- a free-standing (100) film of 6 cation layers cut from polar orthorhombic (Pca21) HfO2, polar axis c, 1×2 cell, bare, doped with 2 Dy for Hf and 1 O vacancy per 51 Å² cell, dopants in the second cation layer: r2SCAN+rVV10 (remark: not checked against measurements) average bond-vector distortion on doping, cation layer 1 counted from the dopant side 0.58 angstrom, average bond-vector distortion on doping, cation layer 2 counted from the dopant side 0.41 angstrom, average bond-vector distortion on doping, cation layer 3 counted from the dopant side 0.18 angstrom, average bond-vector distortion on doping, cation layer 4 counted from the dopant side 0.04 angstrom, average bond-vector distortion on doping, cation layer 5 counted from the dopant side 0.02 angstrom, average bond-vector distortion on doping, cation layer 6 counted from the dopant side 0.01 angstrom
- gaseous HfCp2, name: bis(cyclopentadienyl)hafnium: binary-encounter-Bethe (BEB) theory on G0W0 levels//ωB97X-D3(BJ) (remark: not checked against measurements; a ground state's spin is unsure) maximum total electron ionization cross section σ_max 31.4 Å², energy of the electron-impact ionisation cross-section maximum 66 eV
- W at the Cu(111)/C-terminated 3C-SiC(-1-1-1) coincidence interface, one solute atom per 0.72 nm², matched at 13:9 surface cells, rotated by 13.9°, SiC strained by -1.4% and -1.4%: DFT-PBEsol (remark: not checked against measurements; an idealized interface, with no sites tried inside the SiC) lowest segregation energy, referenced to a substitutional site in bulk Cu (negative values favour segregation) -1.00 eV
- the product complex of the gas-phase silylation Ni(CH2CHCH2)Cp + Si2Cl6 → Ni(SiCl3)Cp + SiCl3CH2CHCH2, singlet: r2SCAN-D4//ωB97X-D3(BJ) (remark: not checked against measurements) H(298 K) − ΣH(free reactants, 298 K) -122.6 kJ/mol
- single H atom adsorbed on monolayer 1T-SnS2: HSE06+D3(BJ)//r2SCAN+rVV10 (remark: not checked against measurements; the program warned about an electronic state; may depend on the cell and k-mesh) E_ads (vs. isolated atom, negative = bound) -1.211 eV
- amorphous In-Ga-Zn-O (In:Ga:Zn = 1:2:1), O atom (bonded to 1 In, 1 Ga and 1 Zn; 2.92 Å from the defect) at an O vacancy holding two H (charge +2; as one H on metal and a hydroxyl; the missing O was bonded to 2 Ga and 1 Zn; nearest metals Ga at 1.7 Å, Zn at 2.1 Å, Ga at 2.9 Å, Ga at 3.1 Å and Zn at 3.3 Å): LAK on r2SCAN geometries (remark: such values missed their lab check; a learned potential made the glass; includes a lasting rearrangement of the glass) C_Q (e²qQ/h) of ¹⁷O 4.90 MHz
- amorphous In-Ga-Zn-O (In:Ga:Zn = 3:1:1), O atom (bonded to 3 In; 3.66 Å from the defect) at an O vacancy holding one H (charge +1; as H on metal; the missing O was bonded to 3 In and 1 Zn; nearest metals In at 2.1 Å, In at 2.2 Å, Zn at 2.2 Å, In at 2.4 Å and Ga at 2.9 Å): LAK on r2SCAN geometries (remark: such values missed their lab check; a learned potential made the glass) C_Q (e²qQ/h) of ¹⁷O 3.23 MHz
- pristine TiN(100), Cl atom (bonded to Ti of the surface) of reacted SiMeCl3 (split into CH3Cl2Si (on Ti) and Cl (on Ti)), coverage 0.86 per nm²: PBEsol ΔSCF on r2SCAN+rVV10 geometries (remark: not checked against measurements; other products may be lower) core-level Cl 2p3/2 binding-energy shift (relative to Cl bonded to Si in gaseous SiMeCl3, after adding the adsorbate-free surface's work function) -5.33 eV
- hydroxylated wurtzite ZnO(10-10), with 3.0 terminal OH, 3.0 bridging OH and 3.0 H2O per nm² of surface, C atom (in C2H5Zn; bonded to 2 H, C and Zn) of the adsorbed product of the step O-H* + ZnEt2 → O-ZnEt* + C2H6, coverage 0.75 per nm²: r2SCAN+rVV10 (remark: the product may have lower forms) d(C–H) 1.10 angstrom, d_C-C 1.53 angstrom, d(C–Zn) 1.94 angstrom, height along the surface normal, measured from the adsorbate-free slab's topmost heavy atom 1.9 angstrom
- amorphous indium-zinc oxide (1:2 In:Zn), Zn atom (neighbours O at 1.94, 1.95, 2.01, 2.35 and 2.41 Å; nearest metal Zn at 3.00 Å; 2.47 Å from the defect) at interstitial H (charge +1; as a hydroxyl; nearest metals Zn at 2.4 Å, Zn at 2.5 Å, Zn at 2.5 Å, In at 2.6 Å and Zn at 2.6 Å): LAK on r2SCAN geometries (remark: such values missed their lab check; a learned potential made the glass) ⁶⁷Zn quadrupole coupling C_Q (eQV_zz/h) 39.6 MHz, electric field gradient asymmetry parameter 0.27
- a-InGaZnO4 (low density, 5.24 g/cc), O atom (neighbours Zn at 1.87 Å (which has 3 O), Zn at 1.92 Å (4 O), Zn at 1.92 Å (4 O)), defect-free, quenched sample 8, 1 eV broadening, energy scale calibrated to ZnO's measured peak: r2SCAN with half a core hole (remark: not checked against measurements; a learned potential made the glass) peak absorption cross section at the oxygen K edge (1st peak out of 3) 1.08 Mb, O K-edge XAS peak cross-section (peak 2 of 3) 0.76 Mb, O K-edge XANES intensity at the top of peak 3 of 3 (as a cross section) 0.46 Mb
- β-Si3N4(10-10) with 4.5 NH2 and 4.5 NH per nm², band of the antisymmetric N-H stretch of hydrogen-bonded NH2 bonded to Si (2 modes per cell) at the reacting site before the step N-H* + SiMe3(NMe2) → N-SiMe3* + HNMe2, 1.3 nm² cell: DFT-PBEsol (remark: not checked against measurements; rough, from few k-points) infrared band strength per cell, summed over the two in-plane axes 65 km/mol
- monoclinic HfO2 (P2_1/c), oxygen–hafnium divacancy (Vac(O)–Vac(Hf)), on the O site with 3 Hf neighbours at a mean 2.08 Å, net spin 1 μB at charge -1 and 0 μB at charge -2: HISS (remark: one charge is never the lowest (negative U); the host also self-traps holes; such barriers missed their lab check, and real ones can be far lower) E_b (Marcus), hole capture, q = -2 0.02 eV
- vanadium-doped germanium (Fd-3m) with a substitutional dopant concentration of 6.8×10²⁰ cm⁻³ (1.56 at.%), periodic array of neutral dopants, at the undoped r2SCAN lattice, no spin-orbit coupling, conduction band edge taken at L: TASK on r2SCAN geometries (remark: not checked against measurements) distance of E_F below the VB edge 0.249 eV, distance of the Fermi level below the bottom of the conduction band 1.218 eV
- reaction ZrCp2Cl* + Al(CH3)3Cl* → Zr(CH3)Cp2Cl* + Al(CH3)2Cl* on Al-terminated D023-ZrAl3(110): harmonic transition-state theory on r2SCAN+rVV10//rev-vdW-DF2 (remark: the same calculation in rev-vdW-DF2 missed its lab check on barriers; a lower minimum lies just before the saddle; only an estimate, as no saddle converged) base-10 logarithm of the per-site forward rate constant in s⁻¹ at 200 °C and unit coverages 0.1, base-10 logarithm of the per-site forward rate constant in s⁻¹ at 300 °C and unit coverages 2.3, base-10 logarithm of the per-site forward rate constant in s⁻¹ at 400 °C and unit coverages 3.8
- cassiterite (O2Sn), interstitial iron (Fe(i)), charge +2, 4 unpaired electrons: PBEsol (partly with r2SCAN force constants) + T-matrix (remark: not checked against measurements; the defect's scattering is probably a little low; a charged defect's resonance can depend on the cell's size; leaves out scattering by the defect's spin or reorientation) lowest resonant phonon-scattering frequency, sharp or broad, from the scattering phase shifts 2.5 THz
- β-Ga2O3 (C2/m), Se on O's site, threefold (two octahedral Ga neighbors) O site, charge +2, Se relaxed off the site: DFT-HSE06 3rd shortest Se–Ga distance, counting neighbors of Se and of its unrelaxed position 2.69 angstrom, Se–Ga stretching force constant for the 3rd nearest Ga among the neighbors of Se and of its initial site 2.6 eV/Å²
- amorphous Ga-Zn oxide (Ga:Zn = 2:1), O atom (bonded to 2 Ga and 1 Zn; 3.07 Å from the defect) at interstitial H (charge +1; as a hydroxyl; nearest metals Ga at 2.4 Å, Ga at 2.6 Å, Zn at 2.6 Å, Ga at 2.6 Å and Zn at 3.2 Å): LAK on r2SCAN geometries (remark: such values missed their lab check; a learned potential made the glass) C_Q (e²qQ/h) of ¹⁷O 5.14 MHz
- 3C-CSi (F-43m), interstitial nitrogen (N(i)), charge +1, 2 unpaired electrons, no free-carrier scattering, 1e20 defects/cm³, 300 K, relaxation-time approximation: PBEsol (partly with r2SCAN force constants) + T-matrix and Boltzmann transport (remark: the same calculation in r2SCAN missed its lab check on dopants that give free carriers; the defect's scattering is probably a little low; leaves out scattering by the defect's spin or reorientation; may not be converged in the phonon mesh; from a small supercell, whose images affect the defect strongly) frequency below which phonons carry 50% of the heat 2.9 THz, phonon mean free path at 50% cumulative thermal conductivity 860 nm
- C-type O3Y2, yttrium-site calcium next to yttrium-site calcium (Ca(Y)–Ca(Y)), charge -1, spin 1/2, on the Y site with 6 O at a mean 2.28 Å and the Y site with 6 O at a mean 2.28 Å, about C1 symmetry, nucleus: O with 2 Y at 2.29 to 2.32 Å and 2 Ca at 2.49 to 2.63 Å, with the most spin: PBEsol on HSE06 geometries (remark: this charge is never the stable one) isotropic part of the ¹⁷O hyperfine tensor -18.4 MHz, ¹⁷O anisotropic HFCC A_aniso (A∥ = A_iso + 2A_aniso) -79.4 MHz, nuclear quadrupole coupling constant of ¹⁷O -9.55 MHz, Voronoi atomic spin population ρ 0.557 electrons
- Al(CH3)3(a) → Al(CH3)2(a) + CH3(a) on Mo(321) precovered with 3.0 × 10¹⁴ (CH3)3CN/cm², 1.67 nm² cell: optB88-vdW//rev-vdW-DF2 (remark: the same calculation in rev-vdW-DF2 missed its lab check on clean surfaces' barriers; the layer has a lower arrangement that the search missed; the layer rearranges into a higher form than its reference, and a lower one may exist; the search may have missed a lower arrangement of the layer) energy of the activated complex relative to the reactant in the gas phase -0.92 eV
- reaction Ir(MeCp)(cod)* → Ir(MeCp)* + cod* on Ir(211) precovered with 7.7 NH per nm², 1.82 nm² cell, cod: 1,5-cyclooctadiene: rev-vdW-DF2 (remark: DFT didn't follow the whole path) length of the breaking Ir-C bond in the transition state 2.83 angstrom, imaginary frequency of the transition state (magnitude, rigid slab) 100 cm-1, Bader charge on the adsorbate in the transition state (net) 0.54 e, ΔZPE‡ (forward) -0.04 eV
- ZrF4 in amorphous form, top Zr atom (originally bonded to 6 F) carrying 2 py (py = pyridine), 1.39 nm² cell: r2SCAN+rVV10 (remark: one site of one small amorphous model) Bader charge of the Zr atom 2.83 e, total Bader charge on the ligands 0.31 e, displacement of the Zr atom away from the surface -0.04 angstrom, shortest Zr-surface bond distance, d_min 2.11 angstrom, residual coordination number of the Zr atom to the surface 5
- the transition state of the gas-phase protolysis WHCp2(OH) + H2O → WCp2(OH)2 + H2, singlet path: ωB97X-D3(BJ) breaking tungsten–hydrogen bond distance 1.89 angstrom, W-H Mayer bond order (breaking bond) 0.42, breaking hydrogen–oxygen bond distance 1.44 angstrom, H-O Mayer bond order (breaking bond) 0.24, distance between the W and O atoms of the bond being made 2.12 angstrom, forming-bond W-O Mayer BO 0.64